First-principles data

crystal  space group  method  remark  net moment [μB per atom]
Hf2MnVPt4  Cmmm  DFT (PBEsol)  doubtful  0.24